Simulation summary

DD-RSH-CAM predicts that arsenic at an interstitial site (As(i)) in tetragonal PTO (remark: a lower state may be missing; this method missed its lab check) has a (-1/+3) level relative to the valence band maximum of 2.53 eV and a (-1/+3) level's depth below the conduction band minimum of 1.35 eV. DD-r2SCAN predicts that the oxygen-hydrogen pair (O(P)–H(i)) in zinc-blende gallium(III) phosphide (in its lowest form at each charge) (remark: not checked against measurements) has a (0/+2) level relative to the valence band maximum of 0.52 eV, a pressure derivative of the (+2/0) level position above the valence-band maximum of -52 meV/GPa and a ∂(E_CBM − ε(+2/0))/∂P of 34 meV/GPa. r2SCAN+rVV10 gives isolated nickel adatom on an unsupported 2H-MoS2 monolayer (remark: such values missed their lab check) a (0/+1) level relative to the valence band maximum of 0.02 eV, a (0/+1) level's depth below the conduction band minimum of 1.74 eV and a Fermi-level position of the +1/0 charge-state transition, with the vacuum level as zero of -6.14 eV. HSE06 predicts that Si_S point defect in suspended monolayer 1T-SnS2 (remark: the same atoms are lower as another defect; such values missed their lab check) has a (+1/+2) level relative to the valence band maximum of 1.14 eV, a (+1/+2) level's depth below the conduction band minimum of 1.38 eV, a Fermi-level position of the +2/+1 charge-state transition, with the vacuum level as zero of -6.30 eV, a (0/+1) level relative to the valence band maximum of 1.41 eV, a (0/+1) level's depth below the conduction band minimum of 1.11 eV and a Fermi-level position of the +1/0 charge-state transition, with the vacuum level as zero of -6.03 eV. HSE06 gives nitrogen at an interstitial site (N(i)) in ordered Hf0.5Zr0.5O2 [Cmmm, No. 65] (remark: a lower state may be missing; a charge may not be stable; the host's gap may be too narrow; this method missed its lab check) a (+1/+2) level relative to the valence band maximum of 1.87 eV, a (+1/+2) level's depth below the conduction band minimum of 3.45 eV, a (0/+1) level relative to the valence band maximum of 1.91 eV, a (0/+1) level's depth below the conduction band minimum of 3.41 eV, a (-1/0) level relative to the valence band maximum of 2.13 eV and a (-1/0) level's depth below the conduction band minimum of 3.19 eV. r2SCAN with HSE06 band edges predicts that a molybdenum atom occupying an aluminum lattice site (Mo(Al)) in ordered In0.125Al0.875N [Cm, No. 8] (an ordered alloy, on the 4b site with 4 N neighbours at a mean 1.90 Å) (remark: less sure for a partly filled d or f shell; the host's gap may be too narrow) has a (+1/+2) level relative to the valence band maximum of 1.77 eV, a (+1/+2) level's depth below the conduction band minimum of 2.76 eV, a (0/+1) level relative to the valence band maximum of 3.53 eV and a (0/+1) level's depth below the conduction band minimum of 1.00 eV. r2SCAN+rVV10 predicts that a vacancy of S beside a vacancy of S across the layer in free-standing monolayer SnS (puckered) (remark: an unsure charge correction; such values missed their lab check) has a (+1/+2) level relative to the valence band maximum of 0.34 eV, a (+1/+2) level's depth below the conduction band minimum of 1.53 eV, a Fermi-level position of the +2/+1 charge-state transition, with the vacuum level as zero of -4.61 eV, a (-2/-1) level relative to the valence band maximum of 1.41 eV, a (-2/-1) level's depth below the conduction band minimum of 0.46 eV and a Fermi-level position of the -1/-2 charge-state transition, with the vacuum level as zero of -3.54 eV. HSE06 gives tantalum at an interstitial site (Ta(i)) in α-silicon nitride [P31c, No. 159] (remark: a lower state may be missing; spin-orbit coupling matters here, and is left out; less sure for a partly filled d or f shell; the host's gap may be too narrow; this method missed its lab check) a (-2/-1) level relative to the valence band maximum of 5.19 eV and a (-2/-1) level's depth below the conduction band minimum of 0.94 eV. r2SCAN with HSE06 band edges predicts that interstitial Ru in rhombohedral YOF [R-3m] (remark: a lower state may be missing; less sure for a partly filled d or f shell; an unsure finite-size correction; the carriers may be the host's own; a charge may not be stable; the host's gap may be too narrow) has a (+4/+5) level relative to the valence band maximum of 0.39 eV, a (+4/+5) level's depth below the conduction band minimum of 6.25 eV, a (+3/+4) level relative to the valence band maximum of 0.57 eV and a (+3/+4) level's depth below the conduction band minimum of 6.07 eV. DD-RSH-CAM gives a boron atom occupying an oxygen lattice site (B(O)) in rhombohedral BTO (remark: not converged with the cell's size; the carriers may be the host's own; a charge may not be stable) a (-3/-2) level relative to the valence band maximum of 4.57 eV and a (-3/-2) level's depth below the conduction band minimum of 0.74 eV. r2SCAN+rVV10 predicts that Cr_S point defect in suspended monolayer 2H-WS2 (remark: such values missed their lab check) has a (0/+1) level relative to the valence band maximum of 0.35 eV, a (0/+1) level's depth below the conduction band minimum of 1.63 eV, a Fermi-level position of the +1/0 charge-state transition, with the vacuum level as zero of -5.61 eV, a (-1/0) level relative to the valence band maximum of 1.45 eV, a (-1/0) level's depth below the conduction band minimum of 0.52 eV and a Fermi-level position of the 0/-1 charge-state transition, with the vacuum level as zero of -4.50 eV. HSE06 gives O_Te + V_Te (same atomic plane) in a free-standing 2H-MoTe2 ML (remark: such values missed their lab check) a (0/+1) level relative to the valence band maximum of -0.09 eV, a (0/+1) level's depth below the conduction band minimum of 1.66 eV, a Fermi-level position of the +1/0 charge-state transition, with the vacuum level as zero of -5.30 eV, a (-1/0) level relative to the valence band maximum of 0.93 eV, a (-1/0) level's depth below the conduction band minimum of 0.64 eV and a Fermi-level position of the 0/-1 charge-state transition, with the vacuum level as zero of -4.29 eV. r2SCAN with HSE06 band edges predicts that a gallium atom occupying a zirconium lattice site (Ga(Zr)) in t-zirconium dioxide (remark: a charge may not be stable; the host's gap may be too narrow; the carriers probably lie mostly on the host's atoms; this method missed its lab check) has a (-3/-1) level relative to the valence band maximum of 5.43 eV and a (-3/-1) level's depth below the conduction band minimum of 0.27 eV. r2SCAN with HSE06 band edges gives interstitial Si in diamond-cubic Ge [Fd-3m] (remark: an unsure finite-size correction; a charge may not be stable; a lower state may be missing; spin-orbit coupling matters here, and is left out; this method missed its lab check) a (0/+2) level relative to the valence band maximum of 0.25 eV and a (0/+2) level's depth below the conduction band minimum of 0.51 eV. DD-RSH-CAM predicts that a bismuth atom occupying a magnesium lattice site (Bi(Mg)) in rock-salt magnesia (remark: spin-orbit coupling matters here, and is left out; a charge may not be stable; the host's gap may be too wide) has a (+2/+3) level relative to the valence band maximum of 3.05 eV, a (+2/+3) level's depth below the conduction band minimum of 5.48 eV, a (+1/+2) level relative to the valence band maximum of 3.09 eV, a (+1/+2) level's depth below the conduction band minimum of 5.44 eV, a (0/+1) level relative to the valence band maximum of 7.33 eV and a (0/+1) level's depth below the conduction band minimum of 1.20 eV. DD-r2SCAN gives the phosphorus-phosphorus pair (P(N)–P(N)) in α-gallium(III) nitride (in its lowest form at each charge) (remark: not checked against measurements) a (0/+2) level relative to the valence band maximum of 1.00 eV, a pressure derivative of the (+2/0) level position above the valence-band maximum of 5 meV/GPa and a ∂(E_CBM − ε(+2/0))/∂P of 32 meV/GPa. G0W0 from r2SCAN + r2SCAN relaxation energies gives a copper atom occupying a carbon lattice site (Cu(C)) in 3C-silicon carbide [F-43m, No. 216] (remark: less sure for a partly filled d or f shell; an unsure finite-size correction; not converged with the cell's size; not checked against measurements) a (+2/+3) level relative to the valence band maximum of 0.99 eV. rev-vdW-DF2 gives isolated phosphorus adatom on an unsupported 2H-WSe2 monolayer (remark: the same atoms are lower as another defect; such values missed their lab check) a (0/+1) level relative to the valence band maximum of -0.03 eV, a (0/+1) level's depth below the conduction band minimum of 1.63 eV, a Fermi-level position of the +1/0 charge-state transition, with the vacuum level as zero of -5.34 eV, a (-1/0) level relative to the valence band maximum of 1.25 eV, a (-1/0) level's depth below the conduction band minimum of 0.35 eV and a Fermi-level position of the 0/-1 charge-state transition, with the vacuum level as zero of -4.07 eV. HSE06 gives carbon at an interstitial site (C(i)) in ordered Sc0.125Al0.875N [Cm, No. 8] (an ordered alloy) (remark: a lower state may be missing; the host's gap may be too narrow; this method missed its lab check) a (0/+1) level relative to the valence band maximum of 2.81 eV, a (0/+1) level's depth below the conduction band minimum of 2.57 eV, a (-1/0) level relative to the valence band maximum of 3.49 eV, a (-1/0) level's depth below the conduction band minimum of 1.89 eV, a (-2/-1) level relative to the valence band maximum of 4.03 eV and a (-2/-1) level's depth below the conduction band minimum of 1.35 eV. rev-vdW-DF2 gives an adatom of Al on free-standing monolayer InSe (remark: such values missed their lab check) a (+1/+2) level relative to the valence band maximum of -0.63 eV, a (+1/+2) level's depth below the conduction band minimum of 2.09 eV and a Fermi-level position of the +2/+1 charge-state transition, with the vacuum level as zero of -6.78 eV. HSE06 gives substitutional nickel (Ni(C)) in cubic diamond (carbon) (in its lowest form at each charge) (remark: the spin is unsure) a (-1/0) level relative to the valence band maximum of 2.59 eV, a pressure derivative of the (0/-1) level position above the valence-band maximum of 5 meV/GPa and a ∂(E_CBM − ε(0/-1))/∂P of 0 meV/GPa. When C (diamond, Fd-3m) is measured, the defect level above the valence band is 3 eV (for Ni, substitutional Ni, 0/- transition (acceptor), photo-EPR). HSE06 gives a tungsten atom occupying a lithium lattice site (W(Li)) in ferroelectric LN [R3c, No. 161] (remark: spin-orbit coupling matters here, and is left out; less sure for a partly filled d or f shell; a charge may not be stable; the host's gap is unsure) a (0/+1) level relative to the valence band maximum of 4.20 eV, a (0/+1) level's depth below the conduction band minimum of 1.03 eV, a (-1/0) level relative to the valence band maximum of 4.21 eV and a (-1/0) level's depth below the conduction band minimum of 1.02 eV. PBEsol on r2SCAN geometries gives an Li atom inserted into amorphous SiOCN containing 11% H (mean over cells' lowest sites) (remark: not checked against measurements; the glass is a bond-switching model; charge or spin leaves the guest in some cells) a (0/+1) level relative to the valence band maximum of 3.42 eV. HISS predicts that an antimony atom occupying a silicon lattice site (Sb(Si)) in α-quartz silicon dioxide (net spin 1 μB at charge 0 and 0 μB at charge -1, in a metastable form at charge 0) (remark: this method missed its lab check) has a (-1/0) level relative to the valence band maximum of 4.83 eV and a (-1/0) level's depth below the conduction band minimum of 4.14 eV. r2SCAN predicts that a silicon atom occupying a nitrogen lattice site (Si(N)) in wurtzite aluminum nitride [P6_3mc, No. 186] (net spin 0 μB at charge +5 and 1 μB at charge +4, in a metastable form at charge +4) (remark: the same atoms are lower as another defect; it has rearranged away from the named sites; one charge is never the lowest (negative U); an unsure charge correction; this method missed its lab check) has a (+4/+5) level relative to the valence band maximum of 1.35 eV and a (+4/+5) level's depth below the conduction band minimum of 3.55 eV. G0W0 from r2SCAN + r2SCAN+rVV10 relaxation energies gives boron at an interstitial site (B(i)) in cristobalite-like germanium diselenide [I-42d, No. 122] (remark: a lower state may be missing; the guest may have taken a host atom's site; not converged with the cell's size; not checked against measurements) a (+1/+2) level relative to the valence band maximum of 0.48 eV and a (0/+1) level relative to the valence band maximum of 1.20 eV. HSE06 gives C on Se's site in free-standing monolayer GaSe (remark: a charge is only barely stable; such values missed their lab check) a (0/+1) level relative to the valence band maximum of 0.03 eV, a (0/+1) level's depth below the conduction band minimum of 2.82 eV and a Fermi-level position of the +1/0 charge-state transition, with the vacuum level as zero of -6.28 eV. DD-r2SCAN gives the vacancy-hydrogen pair (V(O)–H(i)) in ferroelectric orthorhombic hafnia (in its lowest form at each charge) (remark: its two charges lie on unlike sites or axes; not checked against measurements) a (-3/-1) level relative to the valence band maximum of 6.01 eV, a pressure derivative of the (-1/-3) level position above the valence-band maximum of 20 meV/GPa and a ∂(E_CBM − ε(-1/-3))/∂P of -8 meV/GPa. G0W0 from r2SCAN + r2SCAN relaxation energies predicts that a phosphorus atom occupying a magnesium lattice site (P(Mg)) in rutile magnesium fluoride [P4_2/mnm, No. 136] (remark: an unsure finite-size correction; the host's gap may be too narrow; not converged with the cell's size; not checked against measurements) has a (+1/+3) level relative to the valence band maximum of 5.35 eV and a (-3/-2) level relative to the valence band maximum of 10.60 eV. DD-r2SCAN predicts that the nitrogen-silicon pair (N(O)–Si(Ga)) in IGZO (InGaZnO4) [P2/m, No. 10] (with its cations ordered, in its lowest form at each charge) (remark: not checked against measurements) has a (0/+1) level relative to the valence band maximum of 2.16 eV, a pressure derivative of the (+1/0) level position above the valence-band maximum of -16 meV/GPa and a ∂(E_CBM − ε(+1/0))/∂P of 39 meV/GPa. HSE06 + a hydrogenic model with r2SCAN's band mass gives interstitial B in rhombohedral Sb2Te3 [R-3m] (remark: an unsure finite-size correction; a lower state may be missing; spin-orbit coupling matters here, and is left out; this method missed its lab check) a (0/+1) level relative to the valence band maximum of 0.43 eV and a (0/+1) level's depth below the conduction band minimum of 0.00 eV. HSE06 on r2SCAN geometries gives an extra Co atom in fluorosilicate glass (SiOF) with 7% F (mean over cells' lowest sites) (remark: not checked against measurements; the glass is a bond-switching model) a (+1/+2) level relative to the valence band maximum of 2.83 eV, a (0/+1) level relative to the valence band maximum of 5.35 eV and a (-1/0) level relative to the valence band maximum of 5.71 eV.